At the r²SCAN+rVV10//rev-vdW-DF2 level, the reaction Ir(cod)(Cp)* + H* → Ir(cod)* + CpH* on Ir(211) (cod: 1,5-cyclooctadiene) (remark: the same calculation in rev-vdW-DF2 missed its lab check; the path may rise further; only an estimate, as no saddle converged) shows an energy barrier measured from the isolated adsorbed reactants of 1.20 eV.

According to RPBE//rev-vdW-DF2, the reaction (CH3)2NNH2* + O* → CH3N(CH2)NH2* + OH* on the W(110) surface has an energy barrier measured from the isolated adsorbed reactants of 1.55 eV.

According to r²SCAN+rVV10//rev-vdW-DF2, the reaction CH3CCH* + O* → CH3CC* + OH* on the Mo(321) surface (remark: the same calculation in rev-vdW-DF2 missed its lab check) has an energy barrier measured from the isolated adsorbed reactants of 1.57 eV.

At the r²SCAN+rVV10//rev-vdW-DF2 level, the reaction Ru(C2H5)Cp(CO)2* + O* → Ru(cyclo[CCHCHCHCH])(C2H5)(CO)2* + OH* on Ru(10-15) (remark: the same calculation in rev-vdW-DF2 missed its lab check) shows an energy barrier measured from the isolated adsorbed reactants of 1.39 eV.

According to RPBE//rev-vdW-DF2, adsorbed NH + adsorbed O → adsorbed OH + adsorbed N over Rh(211) has an energy barrier measured from the isolated adsorbed reactants of 0.73 eV.

At the r²SCAN+rVV10//rev-vdW-DF2 level, the reaction H2O* + O* → 2 OH* on Si-terminated C49-TiSi2(021) (axes a < c < b) (remark: the same calculation in rev-vdW-DF2 missed its lab check; the top lies below the separated reactants or products) shows an energy barrier measured from the isolated adsorbed reactants of -0.03 eV.

At the rev-vdW-DF2 level, the reaction Ta((CH3)3CNH)(NH2)* + H* → Ta(NH2)* + (CH3)3CNH2* on N-terminated ε-TaN(10-11) (remark: this method missed its lab check) shows an energy barrier measured from the isolated adsorbed reactants of 2.21 eV.

According to RPBE//rev-vdW-DF2, the reaction MoI4* + SiI3* → MoI3* + SiI4* on Si-terminated tetragonal MoSi2(112) (remark: close to its periodic image, so may depend on the cell's size; only an estimate, as no saddle converged) has an energy barrier measured from the isolated adsorbed reactants of 0.97 eV.